Crystal & Symmetry & Functional & Remark & Bulk modulus divided by modulus of rigidity & Compressional wave velocity [km/s] & S-wave velocity V_S [km/s] & Debye sound velocity v_D [km/s] & Θ_D [K] & Theoretical minimum κ_L [W/mK] \\
\hline
tetragonal WPt₆Cu & P4/mmm, tetragonal & r2SCAN meta-GGA & metallic, and in good metals electrons carry most of the heat & 2.52 & 4.58 & 2.34 & 2.62 & 317 & 0.85 \\
rhombohedral Hf₂Cr₃Al & R3̄m, rhombohedral & r2SCAN meta-GGA & metallic, and in good metals electrons carry most of the heat & 1.40 & 4.51 & 2.73 & 3.01 & 350 & 0.85 \\
orthorhombic SrNi₂Al₅ & Immm, orthorhombic & r2SCAN meta-GGA & metallic, and in good metals electrons carry most of the heat & 1.42 & 6.32 & 3.81 & 4.21 & 484 & 1.2 \\
tetragonal La₂RhIr₃Ge₄ & P4̄m2, tetragonal & r2SCAN meta-GGA & metallic, and in good metals electrons carry most of the heat & 2.85 & 4.56 & 2.23 & 2.50 & 281 & 0.71 \\
tetragonal Ag₆InSb & P4/mmm, tetragonal & r2SCAN meta-GGA & metallic, and in good metals electrons carry most of the heat & 3.57 & 3.57 & 1.61 & 1.81 & 203 & 0.53 \\
tetragonal YTaRh₂ & P4/mmm, tetragonal & r2SCAN meta-GGA & metallic, and in good metals electrons carry most of the heat & 3.51 & 4.38 & 1.99 & 2.24 & 254 & 0.67 \\
tetragonal Ca₈AuSb₅ & I4̄, tetragonal & r2SCAN+rVV10 & - & 1.76 & 4.03 & 2.29 & 2.54 & 245 & 0.50 \\
tetragonal ScMgHfAg & P4mm, tetragonal & r2SCAN meta-GGA & metallic, and in good metals electrons carry most of the heat & 1.95 & 4.19 & 2.31 & 2.58 & 279 & 0.65 \\